First-principles data

At the DFT (PBEsol) level, RbKH2I4 (space group #97) shows a cell volume per atom of 35 A^3/atom. At the DFT-LDA level, Hf3IrAg2Al3 (space group #189) (under 12 GPa pressure) shows a cell volume per atom of 16 A^3/atom. According to SevenNet-l3i5 (machine-learned potential), MoPtB2 (space group #62) has a cell volume per atom of 11 A^3/atom. According to r2SCAN+D3(BJ), ScGa2Sb3As6 (space group #156) has a cell volume per atom of 29 A^3/atom. According to r2SCAN+rVV10, IrSeBr (space group #59) has a cell volume per atom of 23 A^3/atom. At the r2SCAN meta-GGA level, TaMoN2 (space group #25) shows a cell volume per atom of 10 A^3/atom. According to r2SCAN meta-GGA, AgSc4AlSe8 (space group #111) (uniaxial [100] strain of +2.4%) has a cell volume per atom of 29 A^3/atom. At the r2SCAN meta-GGA level, ZrCuAl (space group #74) (uniaxial [010] strain of -3%) shows a cell volume per atom of 16 A^3/atom. At the r2SCAN+rVV10 level, Mn3MoO6 (space group #148) shows a cell volume per atom of 11 A^3/atom. According to DFT (PBEsol), Na2LaYSe4 (space group #10) has a cell volume per atom of 26 A^3/atom. According to r2SCAN meta-GGA, LaScRh2Te2 (space group #115) has a cell volume per atom of 23 A^3/atom. At the DFT (PBEsol) level, Na2AgF3 (space group #164) shows a cell volume per atom of 13 A^3/atom.